Within DFT (LDA), a two-dimensional structure of InGaSSe (R3m, no. 160) (1 layer) is found to have a calculated band gap of 1.8 eV.

Within DFT-r2SCAN, a neutral interstitial B atom in FeSi-type PtAl (32-atom cell) is found to have a largest shift of a host atom of 0.309 Å.

NiWO₄(001) surface (P2/c, no. 13) (7.4 Å film) was studied in DFT-PBEsol, where its electron affinity equals 6.0 eV.

Within MACE-MPA-0+D3(BJ) (machine-learned potential), a two-dimensional structure of BiSbSe₃ (R3m, no. 160) (1 layer) is found to have a formation energy of -0.3 eV per atom.

Within DFT-PBEsol, Fe₂PtNi(110) surface (Pmmm, no. 47) (8.5 Å film) is found to have a work function of 5.1 eV.

Neutral antisite Ti on the Au sublattice in A15 Ti₃Au (32-atom cell, Ti-rich) was studied in rev-vdW-DF2 (remark: doubtful: it includes the strain energy of another functional's geometry), where its formation energy equals 0.6 eV.

Within rSCAN, Ga₃AlAs₃Sb(010) surface (Cm, no. 8) (4.1 Å film) is found to have an ionization energy of 5.5 eV.

Within revPBE, the (100) surface of Cu3Si (I4/mmm) (7.2 Å film) is found to have a density of states within about 0.2 eV of the Fermi level of 0.260 states/eV per atom.

ordered Ge₀.₈Si₀.₂(100) surface (C2/m, no. 12) (5.7 Å film, hydrogen-capped) was studied in HSEsol (remark: doubtful: the cell's symmetry or starting geometry may have kept it from a lower structure), where its calculated band gap equals 2.4 eV. In the lab, bulk Ge0.8Si0.2 (alloy, Fd-3m) shows a band gap of 0.86 eV (single crystal).

Within SevenNet-l3i5 (machine-learned potential), a neutral S vacancy defect in pyrite CuS₂ (24-atom cell, S-rich) is found to have a formation energy of 0.7 eV.

Within DFT (LDA), a neutral Y vacancy defect in C15 YAl₂ (24-atom cell) is found to have a density of states within about 0.4 eV of the Fermi level of 0.473 states/eV per atom.

Within HSEsol, Hg on the In site (site 3 of 4) in ordered InSe₀.₇₅S₀.₂₅ (P3m1, no. 156) (1 in 16) (remark: doubtful) is found to have a net spin moment of the cell of 0.500 μB and a largest spin moment on one atom of 0.039 μB.